Simulation summary

Task: estimate the DFT (r2SCAN) result for nickel vacancy diffusion in Ni2Al3 (#164) (matrix self-diffusion).
Answer: relaxation volume Ω_rel of the lowest-energy state -1.9 Å^3 and relaxation volume ΔV_rel at the transition state 1.6 Å^3